{"compound": "rearranged form of bare β-Si3N4(0001)", "system": "one impact of a neutral 75 eV Ar atom, incident along the normal, aimed at a point 0.1 Å from the highest Si atom, on a line that passes 0.10 Å from Si 0.6 Å below the top and 1.66 Å from N at the top, slab at 0 K, at the moment of the greatest force on the projectile", "method": "r2SCAN+rVV10 on r2SCAN geometries", "remark": "not checked against measurements; one trajectory, not a mean", "E_pot relative to the resting slab plus the isolated projectile [eV]": 37.29}